Computed values

With r²SCAN, we obtain for diffusion of interstitial H in Nb₄N₃ (space group No. 139) (remark: not checked against measurements; a lower path may have been missed) a migration barrier for diffusion in three dimensions (without zero-point energy) of 3.39 eV and a migration barrier for diffusion in three dimensions (with zero-point energy) of 3.51 eV.